When a neutral K vacancy (Vac(K)) in KVCl₆ [F4̄3m, #216] (simulation box of 32 atoms) is calculated with DFT (LDA) (remark: doubtful), the total spin moment per cell is 0.000 μ_B and the maximum site-projected spin moment is 0.000 μ_B. When a neutral P vacancy (V(P)) (site 3 of 6) in Ga₂AlP₃ [Cm, #8] (simulation box of 36 atoms) is calculated with DFT-r2SCAN (remark: doubtful: the moment doesn't fit the electron count, so bands are partly filled on this k-mesh), the total spin moment per cell is 0.667 μ_B and the maximum site-projected spin moment is 0.063 μ_B. When As incorporated on the Se sublattice (As(Se)) (site 3 of 3) in Hf₃Sn₂S₇Se₃ [P3m1, #156] (1-in-9 replacement) is calculated with rVV10 (remark: doubtful: the moment doesn't fit the electron count, so bands are partly filled on this k-mesh), the total spin moment per cell is 0.750 μ_B and the maximum site-projected spin moment is 0.152 μ_B. When Zr substituting for Y (9-fold site) in Y2I3 [C2/m] (1 in 12) is calculated with optB86b-vdW, the total spin moment per cell is 1 μ_B and the maximum site-projected spin moment is 0.567 μ_B. When a neutral In vacancy (V(In)) (site 4 of 5) in In₅AlN₆ [P3m1, #156] (simulation box of 36 atoms) is calculated with PBEsol0, the total spin moment per cell is 3 μ_B and the maximum site-projected spin moment is 0.593 μ_B. When W substituting for Ge in In2Ge2O7 [Fd-3m] (1 in 8) is calculated with r2SCAN+rVV10 (remark: doubtful: the moment doesn't fit the electron count, so bands are partly filled on this k-mesh), the total spin moment per cell is 1.222 μ_B and the maximum site-projected spin moment is 0.624 μ_B. When a rhenium-for-tin substitution in orthorhombic SnS [Pnma] (1 of 16 replaced) is calculated with r2SCAN+rVV10, the total spin moment per cell is 1.014 μ_B and the maximum site-projected spin moment is 0.706 μ_B. We ran DFT-r2SCAN on a neutral Al antisite on the Se site (Al(Se)) (site 2 of 2) in CaAl₂Se₄ [Cccm, #66] (simulation box of 28 atoms) and found that its total spin moment per cell is 1 μ_B and its maximum site-projected spin moment is 0.218 μ_B. We ran DFT-PBEsol on Ir incorporated on the As sublattice (Ir(As)) in BaNi₂As₂O₈ [R3̄, #148] (1-in-8 replacement) and found that its total spin moment per cell is 16 μ_B and its maximum site-projected spin moment is 1.568 μ_B. When Ag substituting for Cd (next to 3 S and 1 Te) in Cd2Zn4S3Te3 [P3m1] (1 in 8) is calculated with DFT-r2SCAN (remark: doubtful), the total spin moment per cell is 0.468 μ_B and the maximum site-projected spin moment is 0.072 μ_B. When Li incorporated on the Mg sublattice (Li(Mg)) (site 1 of 2) in MgBiO₃ [R3, #146] (1-in-8 replacement) is calculated with r2SCAN+D3(BJ)-ATM, the total spin moment per cell is 1 μ_B and the maximum site-projected spin moment is 0.080 μ_B. When Zn incorporated on the Nb sublattice (Zn(Nb)) in B-Nb₂O₅ [C2/c, #15] (1-in-8 replacement) is calculated with DFT (LDA), the total spin moment per cell is 3 μ_B and the maximum site-projected spin moment is 0.705 μ_B. When a neutral Sb vacancy (V(Sb)) in Al₃As₂Sb [P6₃mc, #186] (simulation box of 48 atoms) is calculated with TPSS (remark: doubtful: the moment doesn't fit the electron count, so bands are partly filled on this k-mesh), the total spin moment per cell is 0.778 μ_B and the maximum site-projected spin moment is 0.056 μ_B. When neutral H at an interstitial site (Hᵢ) in CaCr₂Se₄ [P2/m, #10] (simulation box of 28 atoms) is calculated with optB88-vdW+U, the total spin moment per cell is 25 μ_B and the maximum site-projected spin moment is 3.594 μ_B. When N incorporated on the O sublattice (N(O)) (4-fold site) in KSbP₂O₈ [R3̄, #148] (1-in-32 replacement) is calculated with DFT-PBEsol, the total spin moment per cell is 1 μ_B and the maximum site-projected spin moment is 0.529 μ_B. We ran DFT-r2SCAN on As incorporated on the Te sublattice (As(Te)) in Ga₂S₂Te [I4₁md, #109] (1-in-6 replacement) and found that its total spin moment per cell is 1 μ_B and its maximum site-projected spin moment is 0.452 μ_B. We ran DFT-PBEsol on Mg incorporated on the Tl sublattice (Mg(Tl)) in HgTl₂SnI₄ [C2/m, #12] (with 25% magnesium) (remark: doubtful: the cells may differ in a second way, such as a distortion that only some of them made, so their differences needn't come from the stated change) and found that its total spin moment per cell is 0.981 μ_B and its maximum site-projected spin moment is 0.275 μ_B. We ran TASK on Re incorporated on the Ta sublattice (Re(Ta)) (site 1 of 2) in triclinic BiTaO₄ (1-in-4 replacement) and found that its total spin moment per cell is 2 μ_B and its maximum site-projected spin moment is 1.743 μ_B. When Pb substituting for Li in LiCl [F-43m] (1 in 27) is calculated with PBEsol+SOC (remark: doubtful), the total spin moment per cell is 0.340 μ_B, the maximum site-projected spin moment is 0.109 μ_B and the maximum absolute local orbital moment is 0.209 μ_B. When a neutral As vacancy (V(As)) (site 2 of 4) in Ga₂Al₅BAs₈ [Fmm2, #42] (simulation box of 32 atoms) is calculated with BEEF-vdW (remark: doubtful), the total spin moment per cell is 0.996 μ_B. When Lu incorporated on the Sn sublattice (Lu(Sn)) in cubic BaSnO₃ [Pm3̄m, #221] (1-in-8 replacement) is calculated with HISS (remark: doubtful), the total spin moment per cell is 1 μ_B. We ran DFT-HSE06 on a neutral Cu antisite on the Zr site (Cu(Zr)) in CuMnZrS₄ [Imma, #74] (simulation box of 28 atoms) (remark: doubtful) and found that its total spin moment per cell is 13 μ_B and its maximum site-projected spin moment is 4.071 μ_B. When a neutral Cd vacancy (V(Cd)) in CdZn₃Se₂Te₂ [Amm2, #38] (simulation box of 32 atoms) is calculated with mBJ, the total spin moment per cell is 0.000 μ_B and the maximum site-projected spin moment is 0.000 μ_B. When Sn incorporated on the Sc sublattice (Sn(Sc)) (4-fold site) in Sc₃Al₃N₂O₆ [C2/m, #12] (1-in-6 replacement) is calculated with r2SCAN+rVV10 (remark: doubtful: the moment doesn't fit the electron count, so bands are partly filled on this k-mesh), the total spin moment per cell is 0.875 μ_B and the maximum site-projected spin moment is 0.141 μ_B. We ran DFT-r2SCAN on Pt incorporated on the Li sublattice (Pt(Li)) in Cs₂LiPO₄ [Cmc2₁, #36] (1-in-4 replacement) and found that its total spin moment per cell is 1 μ_B and its maximum site-projected spin moment is 0.567 μ_B. When a neutral Mo vacancy (V(Mo)) (next to 5 S and 1 Te) in a sheet of Mo₄S₅Se₂Te (simulation box of 36 atoms) is calculated with DFT-r2SCAN (remark: doubtful), the total spin moment per cell is 0.000 μ_B. We ran TASK on In incorporated on the Sn sublattice (In(Sn)) (site 2 of 4) in Pb₂Sn₄Se₅Te [P3m1, #156] (1-in-12 replacement) (remark: doubtful: the moment doesn't fit the electron count, so bands are partly filled on this k-mesh) and found that its total spin moment per cell is 0.778 μ_B and its maximum site-projected spin moment is 0.146 μ_B. We ran rVV10 on I incorporated on the S sublattice (I(S)) (next to 3 Zr) in HfZrSSe₃ [P3m1, #156] (1-in-6 replacement) (remark: doubtful: the moment doesn't fit the electron count, so bands are partly filled on this k-mesh) and found that its total spin moment per cell is 0.544 μ_B and its maximum site-projected spin moment is 0.089 μ_B. We ran DFT-PBEsol on F incorporated on the O sublattice (F(O)) (site 2 of 6) in LaTiNbO₆ [C2, #5] (1-in-24 replacement) and found that its total spin moment per cell is 1 μ_B and its maximum site-projected spin moment is 0.269 μ_B. When a neutral F vacancy (V(F)) (3-fold site) in CsMnF₄ [P4/n, #85] (simulation box of 24 atoms) is calculated with HLE16, the total spin moment per cell is 17 μ_B and the maximum site-projected spin moment is 4.657 μ_B. When a neutral Hg vacancy (V(Hg)) in Cd₂HgO₃ [Cm, #8] (simulation box of 30 atoms) is calculated with DFT-r2SCAN (remark: doubtful: the moment doesn't fit the electron count, so bands are partly filled on this k-mesh), the total spin moment per cell is 1.886 μ_B and the maximum site-projected spin moment is 0.264 μ_B. We ran TASK on a neutral As vacancy (site 2 of 3) in Ga2Al4As3Sb3 [Pm] (24-atom cell) (remark: doubtful) and found that its total spin moment per cell is 0.333 μ_B and its maximum site-projected spin moment is 0.041 μ_B.